DFT results

[r2SCANh] In15GeIrSi7O40 [P1]: calculated band gap including spin-orbit coupling = 1.59 eV
[r²SCAN] NaReN2 [R3m], elements: metals: minimum site-exchange energy of two unlike atoms = 9.88 eV